Computed values

orthorhombic Cu3Al (space group Pmmn), free-standing [100] NW (diameter 0.47 nm), a shorter than b, 6 atoms per repeat, as Al2Cu4, 300 K, current along the wire by RPBE on rescaled r2SCAN geometries (remark: not checked against measurements) -> G_ball 4.00 G₀, specific ballistic conductance Gb/A 1.72 ×10¹⁵ S/m², per-area ballistic conductance ratio (G/A)/(G/A)_bulk 1.70, σ/σ_bulk in the constant relaxation time approximation with τ = τ_bulk 1.59
Al(C2H5)3(ads) → Al(C2H5)2(ads) + C2H5(ads) on the Al-terminated (110) surface of Al3Ti at a C2H5 precoverage of 5.0 nm⁻², in-plane cell area 1.4 nm² by harmonic transition-state theory on rev-vdW-DF2 (remark: this method missed its lab check on clean surfaces' barriers; the layer rearranges into a higher form than its reference, and a lower one may exist; may be too fast, as any rise to the separated fragments isn't counted; further bonds break past the saddle) -> log10 of the reactive sticking coefficient at 300 °C, neglecting site blocking by the layer -15.4